Compound & Space group & Case & Functional & Remark & Result \\
\hline
RhY$_{3}$ & Pnma & single chromium impurity atom & r2SCAN & it replaces Rh; with a chemical potential of -2.08 eV for the replaced atom & solution energy E$_{sol}$ (elemental solute reference) 0.67 eV \\
purple plague (AuAl2) & Fm-3m & dilute Y solute & r2SCAN & it replaces Al; with a chemical potential of -0.63 eV for the replaced atom & solution energy E$_{sol}$ (elemental solute reference) -0.24 eV \\
Al$_{8}$HoMn$_{4}$ & I4/mmm & single bismuth impurity atom & r2SCAN & it replaces Al; with a chemical potential of -0.23 eV for the replaced atom & solution energy E$_{sol}$ (elemental solute reference) 1.56 eV \\
Al$_{2}$CTa$_{3}$ & P4$_{1}$32 & single silicon impurity atom & r2SCAN & it replaces Al; with a chemical potential of -0.42 eV for the replaced atom & solution energy E$_{sol}$ (elemental solute reference) -0.01 eV \\
B$_{6}$Co$_{21}$Sc$_{2}$ & Fm$\bar{3}$m & single tellurium impurity atom & r2SCAN & it replaces Sc; with a chemical potential of -1.66 eV for the replaced atom & solution energy E$_{sol}$ (elemental solute reference) 0.31 eV \\
GeSi$_{3}$Ti$_{4}$ & P2$_{1}$/m & single cobalt impurity atom & r2SCAN & it replaces Ge; with a chemical potential of 0.0 eV for the replaced atom & solution energy E$_{sol}$ (elemental solute reference) 0.97 eV \\
Cu$_{2}$GeTe$_{3}$ & Imm2 & single selenium impurity atom & r²SCAN+rVV10 & it replaces Te; with a chemical potential of -0.14 eV for the replaced atom & solution energy E$_{sol}$ (elemental solute reference) -0.42 eV \\
rutile-type O$_{2}$Ru & - & dilute barium atom occupying a ruthenium lattice site & r2SCAN & with a chemical potential of -1.38 eV for the replaced atom & solution energy E$_{sol}$ (elemental solute reference) -1.82 eV \\
C49 TiSi2 & Cmcm & dilute W solute & r2SCAN & it replaces Ti; with a chemical potential of -1.64 eV for the replaced atom & solution energy E$_{sol}$ (elemental solute reference) 0.28 eV \\
AsTa & I4$_{1}$md & single aluminum impurity atom & r2SCAN & it replaces As; with a chemical potential of -0.99 eV for the replaced atom & solution energy E$_{sol}$ (elemental solute reference) 1.53 eV \\
Pd$_{3}$S & Cmcm & single nickel impurity atom & r2SCAN & it replaces Pd; with a chemical potential of -0.06 eV for the replaced atom & solution energy E$_{sol}$ (elemental solute reference) 0.17 eV \\
Mn5Si3-type Si$_{3}$Zr$_{5}$ & P6$_{3}$/mcm & dilute boron atom occupying a silicon lattice site & r2SCAN & with a chemical potential of -1.84 eV for the replaced atom & solution energy E$_{sol}$ (elemental solute reference) -0.09 eV \\
W & Pm$\bar{3}$n & single strontium impurity atom & r2SCAN & it replaces W & solution energy E$_{sol}$ (elemental solute reference) 6.50 eV; ΔV on adding the solute 8.5 Å³ per solute atom; strongest impurity–vacancy binding energy (vacancy on a neighbouring site) 3.31 eV \\